r2SCAN gives Ba<sub>2</sub>InMg<sub>3</sub> (No. 166) a ΔH<sub>f</sub> of -0.2 eV per atom.
LDA predicts that IrRhSi<sub>2</sub>Zn<sub>4</sub> (No. 187) has a ΔH<sub>f</sub> of -0.4 eV per atom.
rev-vdW-DF2 gives H<sub>4</sub>KNaRb<sub>2</sub> (No. 65) a ΔH<sub>f</sub> of -0.1 eV per atom.
PET-OMAD-S (machine-learned potential) gives Bi<sub>2</sub>In<sub>4</sub>PSb (No. 115) a ΔH<sub>f</sub> of 0.0 eV per atom.
optB88-vdW predicts that MoSi<sub>6</sub>W<sub>2</sub> (No. 69) (remark: doubtful: it includes the strain energy of another functional's geometry) has a ΔH<sub>f</sub> of -0.2 eV per atom.
SCAN+rVV10 predicts that Cd<sub>2</sub>MnS<sub>3</sub> (No. 186) (remark: not the ground state; doubtful: it includes the strain energy of another functional's geometry) has a ΔH<sub>f</sub> of -0.9 eV per atom.
LDA gives Ag<sub>2</sub>Cl<sub>6</sub>Hf (No. 162) a ΔH<sub>f</sub> of -1.3 eV per atom.
r2SCAN gives AgCaPd<sub>2</sub>Zn<sub>2</sub> (No. 164) a ΔH<sub>f</sub> of -0.5 eV per atom.